| compound | case | theory | remark | result |
|---|---|---|---|---|
| C–H activation step 1,3-CHD(ad) → c-CH2CHCHCHCHCH(ad) + H(ad) on molybdenum (321) | chd: 1,3-cyclohexadiene | harmonic transition-state theory on optB88-vdW//rev-vdW-DF2 | the same calculation in rev-vdW-DF2 missed its lab check on barriers | log10(k_1/s⁻¹), forward step, T = 200 °C 7.4; log10(k_1/s⁻¹), forward step, T = 300 °C 8.3; log10(k_1/s⁻¹), forward step, T = 400 °C 8.9; log10 of the site-normalized backward rate constant in s⁻¹ at unit coverages, 300 °C 3.6; common logarithm of the reaction probability per molecule striking the surface from the gas at 300 °C 0.0 |
| InSe (3 ML, AbbA BccB CaaC stacking) | sites lettered from the bottom, anions in capitals | rev-vdW-DF2 with spin-orbit coupling | not checked against measurements | layer 2 character of the conduction-band minimum (bottom layer = 1) 36 %; layer 3 character of the conduction-band minimum (bottom layer = 1) 34 % |